Computed values

Q: What does DFT-PBEsol give for SnGeSi4O12 (space group C2) (-2.4% biaxial strain in the (001) plane, other dimensions held) (remark: doubtful)?
A: The hole effective mass (harmonic mean over directions) is 4.015 m_e.

Q: What does revPBE give for a two-dimensional crystal of tungsten molybdenum selenide (WMoSe4) (+1.5% uniaxial strain along a shortest lattice vector)?
A: The hole effective mass (harmonic mean over directions) is 0.527 m_e.

Task: estimate the DFT-PBE result for LiSiNO (space group Pca21).
Answer: hole effective mass (harmonic mean over directions) 2.217 m_e

Task: estimate the GLLB-SC result for zinc blende germanium carbide (-1.5% biaxial strain in the (110) plane).
Answer: hole effective mass (harmonic mean over directions) 0.360 m_e

Task: estimate the DFT-PBEsol result for CdBe5Se6 (space group P3m1).
Answer: hole effective mass (harmonic mean over directions) 0.517 m_e, modulus of rigidity (Hill average) 40.32 GPa, Young's modulus (Voigt–Reuss–Hill average) 101.9 GPa, C11 125.2 GPa and C12 43.38 GPa

Q: What does DFT-r2SCAN give for cadmium metastannate (space group C2/m) (-1% biaxial strain in the (001) plane) (remark: doubtful)?
A: The hole effective mass (harmonic mean over directions) is 2.778 m_e.

Task: estimate the mBJ result for sodium silver tantalum oxide (NaAgTa2O6) (space group R3) (at 2 GPa) (remark: doubtful).
Answer: hole effective mass (harmonic mean over directions) 2.634 m_e

Task: estimate the DFT-PBE result for silicon(IV) oxide (space group P1) (remark: doubtful).
Answer: hole effective mass (harmonic mean over directions) 4.591 m_e

Q: What does GLLB-SC give for beta-NaS (space group P63/mmc) (+2% biaxial strain in the (0001) plane) (remark: doubtful)?
A: The hole effective mass (harmonic mean over directions) is 1.332 m_e.

Q: What does DFT-r2SCAN give for Cd5S3Se2 (space group I-4m2)?
A: The hole effective mass (harmonic mean over directions) is 0.323 m_e.

Q: What does DFT-r2SCAN give for orthorhombic strontium zirconium trioxide (space group Pnma) (-3% uniaxial strain along [010]) (remark: doubtful: two programs disagree under PBEsol)?
A: The hole effective mass (harmonic mean over directions) is 4.554 m_e.

Task: estimate the DFT-PBE result for LuScAl2O6 (space group P21/c).
Answer: hole effective mass (harmonic mean over directions) 1.257 m_e, modulus of rigidity (Hill average) 66.26 GPa and Young's modulus (Voigt–Reuss–Hill average) 172.6 GPa